{"formula": "H/Ru(0001) (1 ML, fcc hollow)", "case": "surface Ru atom (bonded to 2 H and 9 Ru; level with the adsorbate-free surface's top heavy atom; one of 3 alike) beside reacted NEt3 (turned into C6H16N (with H from the slab, with no bond to the surface)), surface coverage 0.99 nm⁻²", "xc": "r²SCAN ΔSCF on r²SCAN+rVV10 geometries", "remark": "its lab check passed, but had no case like this; other products may be lower", "Ru 3d5/2 binding energy (referenced to the Fermi level, calibrated to one measured line) [eV]": 279.71, "Ru 3d5/2 relative binding energy (substrate line set to zero) [eV]": -0.28, "initial-state contribution to the Ru 3d5/2 core-level shift relative to the substrate peak [eV]": -0.22, "Ru 3d5/2 final-state shift vs. the substrate line [eV]": -0.06}